DFT results

compound; symmetry; method; result; experiment
ZrCo3Ge3; Cmmm; r²SCAN; formation enthalpy -0.3 eV atom⁻¹; -
ThScAu2InSn; P-4m2; HSE06; calculated lowest direct bandgap 0.38 eV; -
NiAlBO4; Pnma; HSE06; cell volume per atom 9 Å³/atom; -
BiTiO3; P41212; r2SCAN+U+rVV10; "mass per unit volume 7.50 g/cc; formation energy with respect to competing phases 72 meV/atom; total density of states (TDOS) at EF 0.07 per eV per atom"; -
Sc2B; P-6m2; r²SCAN; formation enthalpy -0.4 eV atom⁻¹; -
Mn3Si (trimanganese silicide); I4/mmm; r²SCAN; "largest site-resolved magnetic moment 3.33 μ_B; μ_0M_s 0.26 T; abs((N_↑ − N_↓)/(N_↑ + N_↓)) at EF 77 %; FM stabilisation energy against the most favourable competing order -159 meV per magnetic atom"; Mn3Si (D0_3, Fm-3m): ordered moment 0.19 μB (for Mn, 4.2 K, B/D sites)
Ga2Sn2O3; P-1; r2SCAN+rVV10; "mass per unit volume 6.60 g/cc; formation energy with respect to competing phases 58 meV/atom; cohesive energy Ec 4.55 eV atom⁻¹; total density of states (TDOS) at EF 0.14 per eV per atom"; -
CoIr (10-10) surface; P63/mmc; r²SCAN; vacuum work function 5.1 eV; -